Calculated properties

## Hg3Te2I2 (space group C2/c, no. 15)
r2SCAN+rVV10 shifted to the HSE06 gap results
long-wavelength refractive index: 2.76
electronic contribution to the dielectric constant: 7.60
RI at 589 nm: 3.18
double refraction at long wavelengths: 0.066
birefringence value (Δn) at λ = 589 nm: 0.176
E_onset (direct absorption, α = 1/μm): 2.28 eV

## RbBaRhH6 (space group F-43m, no. 216)
r²SCAN results
cell volume per atom: 15.1 Å^3/atom

## B-Nb2O5 (space group C2/c, no. 15)
HSE06 results
calculated minimum direct energy gap: 4.22 eV
calculated fundamental gap including spin–orbit effects: 4.07 eV
measured: Nb2O5 (amorphous): band gap = 3.4 eV; Nb2O5 (orthorhombic, Pbam): band gap = 3.5 eV

## YNi2B (space group P6_222, no. 180)
r²SCAN results
ħω_p (intraband, unscreened): 1.92 eV
minimum principal-axis bare plasma energy ħω_p,min: 1.71 eV
lowest-energy plasmon: 14.19 eV
total solar absorptance of an opaque surface: 44 %
T_vis of a 10 nm film: 23 %
hyperbolic bandwidth: 0.00 eV